According to r2SCAN, Sr$_2$Pd$_3$Sn$_4$Ge [No. 115] has an optical dielectric constant (real part, 633 nm) of -8.7 and an absorptive part ε$_2$ of the complex permittivity for 633 nm light of 12. At the r2SCAN level, Cr$_5$Al$_8$ [No. 160] shows an optical dielectric constant (real part, 633 nm) of 4.5 and an absorptive part ε$_2$ of the complex permittivity for 633 nm light of 26. According to r2SCAN+rVV10, Y$_6$Ge$_2$SbSe$_3$ [No. 12] has an optical dielectric constant (real part, 633 nm) of 6.2 and an absorptive part ε$_2$ of the complex permittivity for 633 nm light of 9.8. At the r2SCAN level, Ca$_2$YRh$_9$ [No. 166] shows an optical dielectric constant (real part, 633 nm) of -13 and an absorptive part ε$_2$ of the complex permittivity for 633 nm light of 27. At the r2SCAN level, Ti$_6$Ir$_5$Cu [No. 71] shows an optical dielectric constant (real part, 633 nm) of 4.2 and an absorptive part ε$_2$ of the complex permittivity for 633 nm light of 20. At the r2SCAN level, CuNi$_3$Se$_6$ [No. 146] shows an optical dielectric constant (real part, 633 nm) of -9.2 and an absorptive part ε$_2$ of the complex permittivity for 633 nm light of 23. According to r2SCAN, CaGeSi [No. 12] has an optical dielectric constant (real part, 633 nm) of 19 and an absorptive part ε$_2$ of the complex permittivity for 633 nm light of 9.0. According to r2SCAN, MgAu$_4$Zn$_2$In [No. 166] has an optical dielectric constant (real part, 633 nm) of -23 and an absorptive part ε$_2$ of the complex permittivity for 633 nm light of 22. At the r2SCAN level, Y$_6$ScS$_8$ [No. 225] shows an optical dielectric constant (real part, 633 nm) of -2.3 and an absorptive part ε$_2$ of the complex permittivity for 633 nm light of 1.4. According to r2SCAN, Dy$_5$Ge$_3$B [No. 193] has an optical dielectric constant (real part, 633 nm) of 3.6 and an absorptive part ε$_2$ of the complex permittivity for 633 nm light of 15. At the r2SCAN level, Hf$_2$BiP [No. 194] shows an optical dielectric constant (real part, 633 nm) of 4.6 and an absorptive part ε$_2$ of the complex permittivity for 633 nm light of 16. At the r2SCAN level, Li$_2$PtGa$_2$ [No. 166] shows an optical dielectric constant (real part, 633 nm) of -8.5 and an absorptive part ε$_2$ of the complex permittivity for 633 nm light of 15.